DFT results

1. clean W(110), reaction MoOCl4 → MoOCl3* + Cl* at a full inhibitor layer of bis(dimethylamino)dimethylsilane (bound by SiMe2(NMe2)2 → SiC4H12N* + C2H6N*; 1.3 per nm²), at a gas pressure of 10 Pa, in a 1.48 nm² simulation cell: transition-state theory on r²SCAN+rVV10 (remark: not checked against measurements; from a constrained structure, not a true saddle; with estimated vibrations) log10 of the reaction probability per collision (400 °C) 0.0
2. the gas-phase dissociative ionization e⁻ + Rh(OH)3 → Rh(OH)2⁺ + OH + 2 e⁻: r²SCAN-D4//ωB97X-D3(BJ) (remark: not checked against measurements; a ground state's spin is unsure) thermochemical threshold energy at 0 K 12.00 eV